r2SCAN meta-GGA predicts that orthorhombic Sc5Re2C7 (space group Cmmm, no. 65) has a net magnetic moment μ of 0.00 Bohr magnetons per atom.
r2SCAN meta-GGA gives a (201) slab of orthorhombic Sc3ZrN4 (space group Cmmm, no. 65) an E_vac − EF of 2.26 eV.
r2SCAN meta-GGA gives hexagonal Sc2InS (space group P63/mmc, no. 194) a bulk modulus of 82 GPa.
r2SCAN meta-GGA gives MgScCrS4 (space group Imma) a ρ_calc of 2.93 g/cc, an energy relative to competing phases of 27 meV per atom and a cohesive energy of 4.63 eV per atom.
HSE06, on the structure from r²SCAN, of the electrons alone, at long wavelengths gives monoclinic Rb2TeF7 (space group C2/c, no. 15) an optical birefringence from the HSE06 hybrid functional of 0.019 and a refractive index from the HSE06 hybrid functional of 1.504.
r2SCAN meta-GGA gives orthorhombic MnFeB2 (space group Pmc21, no. 26) a ρ_calc of 6.61 g/cc, an energy relative to competing phases of 19 meV per atom, a cohesive energy of 5.43 eV per atom and a density of states at the Fermi energy of 0.46 per eV per atom.
r2SCAN meta-GGA gives a (001) slab of orthorhombic BaCdO2 (space group Pnma, no. 62) a surface formation energy of 0.91 J/m^2.
r2SCAN meta-GGA gives Fe5CoGe6 (space group P2/m) a rigidity modulus of 73 GPa and a Young's modulus of 183 GPa.
r2SCAN meta-GGA gives monoclinic HfTi5N4 (space group C2/m, no. 12) a rigidity modulus of 125 GPa and a Young's modulus of 313 GPa.
r2SCAN meta-GGA predicts that hexagonal Na2Co12Si7 (space group P-6, no. 174) has a ρ_calc of 6.18 g/cc, an energy relative to competing phases of 127 meV per atom, a cohesive energy of 4.55 eV per atom and a density of states at the Fermi energy of 0.43 per eV per atom.
HSE06 hybrid DFT gives monoclinic Rb2Ti2O5 (space group C2/m, no. 12) a computed electronic band gap of 5.26 eV.
r2SCAN meta-GGA predicts that orthorhombic ErZn2 (space group Imma, no. 74) has a ρ_calc of 8.66 g/cc, an energy relative to competing phases of -48 meV per atom and a density of states at the Fermi energy of 0.48 per eV per atom.
r²SCAN+rVV10 gives a (321) slab of aluminate sodalite Sr4Al6O12Se (remark: may be polar) a surface formation energy of 1.42 J/m^2.
r2SCAN meta-GGA predicts that Y3ScS6 (space group Pnnm) has a bulk modulus of 85 GPa.
r2SCAN meta-GGA predicts that antifluorite Mg2Ge has a largest eigenvalue of κ_lat (r2SCAN, phonon BTE, T = 300 K) of 10.14 W/(m·K).
r2SCAN meta-GGA gives a (110) slab of orthorhombic Ca2In2O5 (space group Pnma, no. 62) a surface formation energy of 1.36 J/m^2.